Calculations on gaseous NbCl4(NHMe) (name: tetrachloro(methylamido)niobium) with G0W0@ωB97X-D3(BJ)//ωB97X-D3(BJ) (remark: not checked against measurements) yield a binding energy of occupied level 13, counted from the highest, with levels of like energy grouped of 14.1 eV, a binding energy of occupied level 14, counted from the highest, with levels of like energy grouped of 15.6 eV, a binding energy of occupied level 15, counted from the highest, with levels of like energy grouped of 15.7 eV, a binding energy of occupied level 16, counted from the highest, with levels of like energy grouped of 17.3 eV, a binding energy of occupied level 17, counted from the highest, with levels of like energy grouped of 22.5 eV and a binding energy of occupied level 18, counted from the highest, with levels of like energy grouped of 24.6 eV.
With G0W0@ωB97X-D3(BJ)//ωB97X-D3(BJ), we obtain for gaseous InMe(OEt) (name: ethoxo(methyl)indium) (remark: not checked against measurements) a binding energy of occupied level 13, counted from the highest, with levels of like energy grouped of 15.7 eV, a binding energy of occupied level 14, counted from the highest, with levels of like energy grouped of 19.6 eV, a binding energy of occupied level 15, counted from the highest, with levels of like energy grouped of 21.8 eV, a binding energy of occupied level 16, counted from the highest, with levels of like energy grouped of 23.2 eV, a binding energy of occupied level 17, counted from the highest, with levels of like energy grouped of 23.3 eV and a binding energy of occupied level 18, counted from the highest, with levels of like energy grouped of 24.2 eV.